DFT results

## LaBiAl2O6 (R32, No. 155)
PBEsol results
ΔHf: -2.8 eV/atom

## GeSi2C2 (R3m, No. 160)
r2SCAN+rVV10 results
remark: doubtful: it includes the strain energy of another functional's geometry
ΔHf: 0.1 eV/atom

## In2PSb (P3m1)
PBEsol results
ΔHf: -0.1 eV/atom

## TiV2Si2C5 (R3m, No. 160)
vdW-DF2 results
ΔHf: -0.2 eV/atom

## YScAl2O6 (P-3m1, No. 164)
PBE results
ΔHf: -3.2 eV/atom

## SrScC4 (C2/m, No. 12)
PET-OMat-S (machine-learned potential) results
ΔHf: -0.1 eV/atom

## La3Y3TaNbSe14 (P1, No. 1)
MACE-MPA-0 (machine-learned potential) results
ΔHf: -1.5 eV/atom

## ErNb (P-6m2, No. 187)
PET-OMat-S (machine-learned potential) results
ΔHf: 0.4 eV/atom